DFT-HSE06 run on monoclinic HfO2 (P21/c), interstitial W, charge -3, spin 1/2, about C1 symmetry, nucleus: Hf with 7 O at 2.05 to 2.24 Å, 4.4 Å from the atom with the most spin (remark: this charge is never the stable one) finished: N↑ − N↓ in the atom's Voronoi cell = 0.007 electrons, d-orbital spin population in the atom's PAW sphere = 0.006 electrons
LAK on r2SCAN geometries run on amorphous indium gallium zinc oxide with an atomic ratio of In:Ga:Zn = 1:1:4, O atom (bonded to 1 In and 3 Zn; 3.00 Å from the defect) at interstitial H (charge -1; as H on metal; nearest metals Zn at 1.7 Å, In at 1.8 Å, Zn at 2.6 Å, Ga at 3.2 Å and Zn at 3.2 Å) (remark: such values missed their lab check; a learned potential made the glass; usually not the lowest form at this charge) finished: ¹⁷O quadrupolar coupling constant C_Q = 1.13 MHz
PBEsol + Boltzmann transport with a constant mean free path run on NbNi3 (Pmmn), r2SCAN structure, axes a < c < b (remark: the same calculation in r2SCAN missed its lab check; a component's sign depends on the scattering that is assumed; so anisotropic that a polycrystal's value can lie far from the mean) finished: weak-field ordinary Hall coefficient at 295 K with the magnetic field along the a axis = 1.87 ×10⁻¹⁰ m³/C, ordinary low-field Hall coefficient R_H for B ∥ b at 295 K (negative for electrons) = 3.78 ×10⁻¹⁰ m³/C, ordinary Hall coefficient R_0 in the low-field limit (T = 295 K, H ∥ c, negative for electrons) = -0.347 ×10⁻¹⁰ m³/C, 295 K ordinary Hall coeff. (low field, avg. over directions, − for electrons, + for holes) = 1.77 ×10⁻¹⁰ m³/C
HSE06 ΔSCF on r2SCAN+rVV10 geometries run on dried a-SiO2 with strained, exposed Si atoms and 1.4 free OH groups per nm², O atom (in CO; bonded to C) of reacted CO (inserted into a surface Si-O bond), coverage = 0.69/nm2 (remark: not checked against measurements; one small patch, and a learned potential made the glass; the surface is metastable, as it has a lower form; other products may be lower) finished: O 1s BE shift (reference: O attached to C in CO vapor) = -4.47 eV
DFT-PBEsol run on Nb4CuSi (P4/mcc), r2SCAN-optimized geometry finished: G/A (ballistic) across (001) = 0.666 ×10¹⁵ S/m², G/A (ballistic) across (100) = 0.414 ×10¹⁵ S/m², G/A (ballistic) across (110) = 0.426 ×10¹⁵ S/m², G/A (ballistic) across (101) = 0.604 ×10¹⁵ S/m², G/A (ballistic) across (111) = 0.571 ×10¹⁵ S/m²
r2SCAN+rVV10 run on single Mo atom on freestanding pristine monolayer GaS, at the minimum-energy position finished: perpendicular distance from the mid-plane of the sheet = 0.00 Å, Mo Bader charge = 0.15 e, site-projected moment of Mo (Hirshfeld scheme) = 1.25 μB, spin moment of the whole cell (N↑ − N↓) = 2 μB, d_min(Mo–Ga) = 2.52 Å, d_min(Mo–S) = 2.73 Å
RPBE + transition-state theory with a kT/h prefactor run on a regular Si-Si bond near the interface of Si4O5N2 on Si(001), 0.1 Å into the amorphous Si4O5N2 from interface 2, total charge 0, reaction: Si-Si + HF → Si-F + H-Si (remark: one path at one site in one model; not checked against measurements) finished: log10 of the ZPE-corrected reverse rate constant in s⁻¹ at 125 °C = 4.7, log10 of the ZPE-corrected reverse rate constant in s⁻¹ at 400 °C = 8.3
r2SCAN with semicore states run on amorphous In-Ga-Zn oxide (In:Ga:Zn = 5:1:6), O atom (bonded to 1 In, 1 Ga and 2 Zn at 1.90 to 2.12 Å), defect-free, quenched sample 2 (remark: such values missed their lab check; a learned potential made the glass) finished: ¹⁷O quadrupolar coupling constant C_Q = -1.25 MHz
B3LYP-D4/C-PCM with no outer waters run on monoanion [WO2(O2)(OH)]⁻ in water solution, roughly trigonal bipyramidal, singlet, ligand bound by 2 O; ligand, in any protonation state: peroxide finished: maximum harmonic frequency ω_max = 3796 cm⁻¹
r2SCAN+rVV10//rev-vdW-DF2 run on the reaction Rh(CH2CHCHCH2)Cp(g) + 25/2 H2(g) → Rh(s) + 9 CH4(g) (remark: this method missed its lab check, putting depositions too far uphill) finished: ΔE_elec of reaction = -12.12 eV, Δ_rG at 200 °C, p_i = 1 bar for every gas = -8.10 eV, Δ_rG at 300 °C, p_i = 1 bar for every gas = -7.65 eV, Δ_rG at 400 °C, p_i = 1 bar for every gas = -7.17 eV
ωB97X-D3(BJ) run on gaseous AlClI, name: chloroiodoaluminium finished: Al–Cl distance = 2.101 Å, Al–I distance = 2.462 Å, Cl–Al–I angle = 118 °
r2SCAN with semicore states run on amorphous gallium zinc oxide with an atomic Ga:Zn ratio of 5:1, O atom (bonded to 1 Ga and 2 Zn at 1.80 to 1.97 Å), sample 1, generated by quenching, no defect introduced (remark: such values missed their lab check; a learned potential made the glass) finished: ¹⁷O quadrupolar coupling constant C_Q = 4.56 MHz